the gas-phase reaction InH2(SMe) → InH + MeSH by transition-state theory on PBE0-D3(BJ) (remark: not checked against measurements) -> log10 of the HPL rate constant k∞ in s⁻¹ at 200 °C -6.2, log10 of the HPL rate constant k∞ in s⁻¹ at 300 °C -2.8, log10 of the HPL rate constant k∞ in s⁻¹ at 400 °C -0.4
gas-phase reaction Ga(tBu)3 → GaH(tBu)2 + Me2C=CH2 by transition-state theory on r2SCAN-D4//PBE0-D3(BJ) (remark: not checked against measurements) -> log10 of the HPL rate constant k∞ in s⁻¹ at 200 °C -0.7, log10 of the HPL rate constant k∞ in s⁻¹ at 300 °C 1.8, log10 of the HPL rate constant k∞ in s⁻¹ at 400 °C 3.6
gas-phase reaction SiEt(NMe2)3 → SiH(NMe2)3 + C2H4 by transition-state theory on ωB97M-V//PBE0-D3(BJ) (remark: not checked against measurements) -> log10 of the HPL rate constant k∞ in s⁻¹ at 200 °C -28.4, log10 of the HPL rate constant k∞ in s⁻¹ at 300 °C -21.3, log10 of the HPL rate constant k∞ in s⁻¹ at 400 °C -16.3
gas-phase reaction Sb(NEtMe)3 → SbH(NEtMe)2 + MeN=CHMe by transition-state theory on r2SCAN-D4//PBE0-D3(BJ) (remark: not checked against measurements) -> log10 of the HPL rate constant k∞ in s⁻¹ at 200 °C -11.0, log10 of the HPL rate constant k∞ in s⁻¹ at 300 °C -6.8, log10 of the HPL rate constant k∞ in s⁻¹ at 400 °C -3.7
gas-phase reaction Si(NMe2)3(OiPr) → Si(NMe2)3(OH) + propene by transition-state theory on r2SCAN-D4//PBE0-D3(BJ) (remark: not checked against measurements) -> log10 of the HPL rate constant k∞ in s⁻¹ at 200 °C -12.6, log10 of the HPL rate constant k∞ in s⁻¹ at 300 °C -8.0, log10 of the HPL rate constant k∞ in s⁻¹ at 400 °C -4.8
gas-phase reaction TiCl3(OEt) → TiHCl3 + MeCHO by transition-state theory on ωB97M(2)//PBE0-D3(BJ) (remark: not checked against measurements; the saddle lies below the separated products) -> log10 of the HPL rate constant k∞ in s⁻¹ at 200 °C -12.9, log10 of the HPL rate constant k∞ in s⁻¹ at 300 °C -8.2, log10 of the HPL rate constant k∞ in s⁻¹ at 400 °C -5.0
gas-phase reaction SiH3(NEtMe) → SiH4 + MeN=CHMe by transition-state theory on CCSD(T)//PBE0-D3(BJ) (remark: not checked against measurements) -> log10 of the HPL rate constant k∞ in s⁻¹ at 200 °C -20.9, log10 of the HPL rate constant k∞ in s⁻¹ at 300 °C -14.9, log10 of the HPL rate constant k∞ in s⁻¹ at 400 °C -10.7
gas-phase reaction WHF3 → WF2 + HF by transition-state theory on r2SCAN-D4//PBE0-D3(BJ) (remark: not checked against measurements; the saddle lies below the separated products; spin-orbit coupling is treated only roughly; a ground state's spin is unsure) -> log10 of the HPL rate constant k∞ in s⁻¹ at 200 °C -17.3, log10 of the HPL rate constant k∞ in s⁻¹ at 300 °C -11.7, log10 of the HPL rate constant k∞ in s⁻¹ at 400 °C -8.0